First-principles data

DFT (r2SCAN) predicts that AsCa₂MgN in No. 123 has a Pugh's ductility index (B/G) of 1.18, a speed of longitudinal sound waves of 6.84 km/s, a shear sound velocity of 4.31 km/s, an average sound speed v_avg of 4.74 km/s, a TD of 528 K and a lower limit of lattice thermal conductivity of 1.2 W m-1 K-1.
r²SCAN+rVV10 predicts that AuBr₂Cs₆H₃ in No. 12 has a formation enthalpy of -0.84 eV atom⁻¹.
DFT (r2SCAN) gives Cs2Zr(AsO4)2 in P-3 a cell volume per atom of 19.9 Å3/atom.
DFT (r2SCAN) predicts that AgMg₅ in No. 8 has a G-modulus of 26.6 GPa, a Young's modulus of 66.8 GPa, a Poisson's ratio ν of 0.26, a mass density of 3.04 g/cm^3, an inverse volume compressibility of 45.9 GPa and an A^U of 0.43.
r²SCAN+U+rVV10 gives I₈MgV₃ in No. 12 a magnitude of the V spin magnetic moment with spin-orbit coupling of 2.70 Bohr magnetons.
DFT (r2SCAN) predicts that LuO₆SbSn in No. 149 has a magnitude of e²qQ/h at the O site of 5.47 MHz and a highest O NQR frequency of 1.55 MHz.
DFT (r2SCAN) gives antiperovskite Pr3AlC in Pm-3m a Pr 5d orbital occupancy per atom of 2.0, a praseodymium 5d band centre (filled states only, Fermi level at zero) of -1.50 eV, an Al 3p orbital occupancy per atom of 2.5, an aluminum 3p band centre (filled states only, Fermi level at zero) of -0.85 eV, a C 2p orbital occupancy per atom of 3.1 and a carbon 2p band centre (filled states only, Fermi level at zero) of -1.72 eV.
DFT (r2SCAN) predicts that NiSiZr₂ in No. 11 has a L* of 73, an a* of 4, a CIE b* of 1 and a chroma C* of 4.
DFT (r2SCAN) predicts that Hf4AgIn5 in P4/mmm has a Hf 5d orbital occupancy per atom of 3.1, a hafnium 5d band centre (filled states only, Fermi level at zero) of -1.85 eV, an Ag 4d orbital occupancy per atom of 9.8, a silver 4d band centre (filled states only, Fermi level at zero) of -5.54 eV, an In 5s orbital occupancy per atom of 1.0 and an indium 5s band centre (filled states only, Fermi level at zero) of -6.43 eV.
DFT (r2SCAN) predicts that Cu₄Zn₅Zr₂ in No. 69 has a cell volume per atom of 15.2 Å3/atom.
r²SCAN+U predicts that K2CrOF5 in Cmcm has a F 2p orbital occupancy per atom of 5.6 and a mean energy of the filled fluorine 2p states measured from the valence band edge of -2.44 eV.
DFT (r2SCAN) predicts that La₂Sn₂Y in No. 127 has a bare plasma frequency ωpl of 1.85 eV, a √⟨v_F²⟩ of 2.68 ×10⁵ m/s, a ρ·λ of 42.7 ×10⁻¹⁶ Ω m², a minimum unscreened plasma frequency of 1.34 eV, an ωp,max of 2.07 eV and a best-axis ρλ of 36.2 ×10⁻¹⁶ Ω m².